DFT results

| compound | case | method | remark | energy of the transition state relative to the gas-phase reactant [eV] |
|---|---|---|---|---|
| surface reaction NH₃(ads) → NH₂(ads) + H(ads) on Cp-covered Ir(211) (1.6 Cp nm⁻²) | lateral cell area: 1.82 nm² | rev-vdW-DF2 | this method missed its lab check on clean surfaces' barriers; any barrier to entering the layer is left out | -0.20 |